First-principles data

## MoMnCo6 (space group No. 187)
r2SCAN results
remark: doubtful
formation energy from the elements: 0.15 eV atom⁻¹

## LaPdPb2 (space group Cmcm)
HSE06 results
formation energy from the elements: -0.68 eV atom⁻¹

## SrMgHg2In2 (space group No. 164)
r2SCAN results
formation energy from the elements: -0.35 eV atom⁻¹

## Hf6HgBi2 (space group No. 189)
r2SCAN results
formation energy from the elements: -0.13 eV atom⁻¹